DFT results

## Ti2Co2SiGe in P21/m, 2 + 2 superlattice
r2SCAN meta-GGA results
energy of formation: -0.67 eV per atom

## Hf2Au2InGa in R3m, 1 + 1 superlattice
DFT (PBEsol) results
elastic Debye temperature: 258.6 K

## orthorhombic Mg2Zn2SSe3 in Fmm2, 1/1 superlattice
GLLB-SC results
mean electron mass: 0.20 electron masses

## monoclinic LaAlTeSe in Pm, 3/3 superlattice
r2SCAN meta-GGA results
density: 5.614 g/cm³
mean distance to the nearest neighbour: 2.736 Å
lattice constant a: 4.419 Å
lattice constant b: 12.93 Å
lattice constant c: 6.162 Å
β of the conventional cell: 110.1 °